Calculated properties

| Compound | Case | Method | Remark | Result |
|---|---|---|---|---|
| amorphous SiO2 with 4.1 OH per nm² | full inhibitor layer of (3-aminopropyl)triethoxysilane (bound by APTES + H* → SiC7H18NO2* + C2H6O), 1.45 nm² cell, 1.4 molecules per nm² | r2SCAN+rVV10 | one patch of a glass that a learned potential made; the slab has a lower form | highest occupied state of the slab referenced to the vacuum level -6.34 eV; LUMO energy of the slab relative to the vacuum level -1.20 eV |
| Si(100)-(2×1), with one H on each dimer atom, after replacing 0.8 H per nm² by Br | 1.18 nm² cell | r2SCAN+rVV10 | this method missed its lab check on level shifts | E_VBM − E_vac of the slab -5.42 eV; CBM of the slab vs. vacuum -3.99 eV |